| formula | symmetry | theory | mean linear thermal expansion at 300 K by r2SCAN [10⁻⁶/K] | mean linear thermal expansion from 300 to 1000 K by r2SCAN [10⁻⁶/K] | mean Grüneisen parameter at 300 K by r2SCAN | thermal pressure coefficient at 300 K by r2SCAN [MPa/K] |
|---|---|---|---|---|---|---|
| CoTaO4 | P-421m | r2SCAN, quasi-harmonic to first order | 4.1 | 5.6 | 1.04 | 3.00 |